DFT results

Crystal  Space group  Functional  Remark  Formation energy referenced to the I4/mcm phases of RhSn₂ and RhPb₂ [meV per atom]
Pb₃SnRh₂  Fmm2  CHGNet 0.3.0 (machine-learned potential)  -  -27.90
PbSnRh  Ima2  LAK  doubtful: it includes the strain energy of another functional's geometry  27.57